First-principles data

monoclinic K3VO2(SO4)2 (P21), n-type conduction by HSE06 with spin–orbit coupling (remark: The electrons are so heavy that they may hop rather than move in bands, which the calculation assumes) → Seebeck coefficient (1e+18 cm⁻³ doping, 900 K) -866 μV K⁻¹, Seebeck coefficient (1e+19 cm⁻³ doping, 900 K) -667 μV K⁻¹, Seebeck coefficient (1e+20 cm⁻³ doping, 900 K) -469 μV K⁻¹, Seebeck coefficient (1e+21 cm⁻³ doping, 900 K) -270 μV K⁻¹